Simulation summary

We ran PBEsol on a neutral vacancy on the Cd sublattice (V_Cd) (12-fold site) in Cd2Yb [P6_3/mmc] (36-atom cell, Yb-rich growth conditions) and found that its formation energy is 0.64 eV. We ran HSE06 on InNi2Sn2(100) [Pmmn] (4.4 Å thick film) (remark: doubtful: it includes the strain energy of another functional's geometry) and found that its E_surf is 0.85 J m⁻². When As4GeSnZn2 [I-4] is calculated with SOGGA11, the longitudinal sound velocity vl (polycrystalline) is 4.373 km/s, the transverse elastic wave velocity in the polycrystal is 2.273 km/s and the Debye temperature from elastic constants is 262.4 K. When AuSn2 [C2/c] is calculated with PBEsol, the electronic DOS in a window of about ±0.2 eV centered on the Fermi energy is 0.402 states/eV per atom. We ran PBEsol on Ni at the Cu position (Ni_Cu) in CuHf4Zn [P4/mmm] (substituted fraction x = 1/4) and found that its electronic DOS in a window of about ±0.4 eV centered on the Fermi energy is 0.685 states/eV per atom. When a neutral vacancy on the S sublattice (V_S) (site 5 of 8) in CaS4Sb2 [P1] (28-atom cell, μi = μi(pure element)) is calculated with vdW-DF2, the formation energy is 1.19 eV. When Pd at the Ni position (Pd_Ni) (site 1 of 2) in Hf2Ni2Si3Zr [C2/m] (substituted fraction x = 1/12) is calculated with r2SCAN, the electronic DOS in a window of about ±0.4 eV centered on the Fermi energy is 0.484 states/eV per atom. When Pd4Si2Sr(001) [P4_2/mnm] (7.5 Å thick film) is calculated with HSE12s (remark: doubtful: it includes the strain energy of another functional's geometry), the E_surf is 1.26 J m⁻². When GaPd2Sc [P6_3/mmc] is calculated with PET-OMat-S (machine-learned potential) (remark: without LO-TO splitting), the maximum zone-center phonon frequency (no LO-TO splitting) is 205 cm-1. We ran r2SCAN on Mg at the In position (Mg_In) in InNi8Sc3 [R3m] (substituted fraction x = 1/4) and found that its substitution energy is 0.12 eV. We ran r2SCAN on a neutral vacancy on the Cu sublattice (V_Cu) in Al7Cu [P1] (32-atom host supercell) and found that its electronic DOS in a window of about ±0.4 eV centered on the Fermi energy is 0.337 states/eV per atom. We ran r2SCAN on Zn at the Fe position (Zn_Fe) in edgarite (FeNb3S6) (substituted fraction x = 1/4) (remark: doubtful: the run may have ended in a false, metastable or unconverged electronic or spin state) and found that its a is 5.782 Å, its cell length c is 11.91 Å, its average distance from the dopant site to its 6 nearest neighbors is 2.489 Å and its change in average atomic volume is 1.716 %. When Ge2Ti2V(100) [P4/mbm] (9.8 Å thick film) is calculated with BEEF-vdW (remark: doubtful: it includes the strain energy of another functional's geometry), the E_surf is 2.21 J m⁻². When a neutral vacancy on the Al sublattice (V_Al) (site 3 of 5) in AgAl7Ca2 [P4mm] (40-atom cell, μi = μi(pure element)) is calculated with r²SCAN+SOC (remark: doubtful: it includes the strain energy of another functional's geometry), the formation energy is 1.09 eV. When Gd at the La position (Gd_La) in GeLa2Zn [Fm-3m] (substituted fraction x = 1/16) is calculated with PBEsol, the a is 7.353 Å, the average distance from the dopant site to its 8 nearest neighbors is 3.123 Å and the change in average atomic volume is -0.731 %. When a substitutional Cu dopant (Cu_Se) in trigonal Se [P3_121] (5.56% Cu-doped) is calculated with r²SCAN+rVV10, the calculated E_gap (HOMO-LUMO) is 0.000 eV. We ran r2SCAN on Cs2U2HfTiTe10 [P2/m] and found that its electronic DOS in a window of about ±0.4 eV centered on the Fermi energy is 0.526 states/eV per atom, its spin polarization near EF is 47.76 %, its largest local magnetic moment (spin contribution) is 2.283 μB and its energy relative to the composition-weighted average of CsUTiTe5 and CsUHfTe5 in their Pmma forms is 0.545 meV atom⁻¹. We ran r2SCAN on Ga2S2Te(010) [Cc] (13.9 Å thick film) and found that its electron affinity (EA) is 4.40 eV. When CrMo3Nb4 [P4/mmm] is calculated with r2SCAN, the electronic DOS in a window of about ±0.4 eV centered on the Fermi energy is 0.783 states/eV per atom. When As at the S position (As_S) in a sheet of STeW (substituted fraction x = 1/12) is calculated with rev-vdW-DF2 (remark: doubtful), the work function is 5.06 eV. When Co4Ni [I4/m] is calculated with HSE12s (remark: doubtful: the cell isn't fully relaxed), the atomic volume is 12.7 Å3/atom. When a neutral Te self-interstitial (Te_i) in Ni2TeY5 [Fmmm] (32-atom cell, μi = μi(pure element)) is calculated with PBEsol (remark: doubtful: it relaxed to a cell whose proportions differ from the given one's by over 8%), the formation energy is -0.58 eV. We ran optB88-vdW on a neutral interstitial H atom (H_i) in AlBBa2Pd6 [C2/m] (30-atom host supercell) and found that its electronic DOS in a window of about ±0.4 eV centered on the Fermi energy is 0.394 states/eV per atom. We ran WC on the (100) surface of In2Sn5 [Immm] (8.4 Å film) and found that its electronic DOS in a window of about ±0.2 eV centered on the Fermi energy is 0.470 states/eV per atom. We ran r2SCAN on Ni at the Mn position (Ni_Mn) in B4MnY [Pbam] (substituted fraction x = 1/8) and found that its electronic DOS in a window of about ±0.4 eV centered on the Fermi energy is 0.234 states/eV per atom, its spin polarization near EF is 9.15 %, its total magnetic moment per cell is 13.13 μB and its largest local magnetic moment (spin contribution) is 2.412 μB. We ran r²SCAN+SOC on AgCu2GaS4(110) [Pmn2_1] (9.7 Å thick film) and found that its work function is 5.93 eV. We ran r²SCAN+D3(BJ) on MgO3Zn2(11-20) [P-3m1] (9.0 Å thick film) and found that its valence band maximum below the vacuum level is 5.07 eV. We ran r2SCAN on CoSi2Y2 [C2/m] and found that its smallest interatomic separation is 2.332 Å. We ran HSE06 on a neutral vacancy on the Ru sublattice (V_Ru) in NbRuTa2 [Fm-3m] (32-atom cell, μi = μi(pure element)) (remark: doubtful: it includes the strain energy of another functional's geometry) and found that its formation energy is 5.55 eV. When the (11-20) surface of Y2NiAs2 [P63/mmc] (4.0 Å film) is calculated with PBEsol, the calculated Eg is 0.38 eV. We ran HSE06 on vanadium at the Y position in ThSi2-type Si2Y (substituted fraction x = 1/10) and found that its electronic DOS in a window of about ±0.4 eV centered on the Fermi energy is 0.337 states/eV per atom, its spin polarization near EF is 5.45 %, its total magnetic moment per cell is 2.792 μB and its largest local magnetic moment (spin contribution) is 2.379 μB. When AuCuHfTi [P4mm] is calculated with HSE06, the electronic DOS in a window of about ±0.2 eV centered on the Fermi energy is 0.429 states/eV per atom and the average electron speed at the Fermi level is 5.133 10⁵ m/s.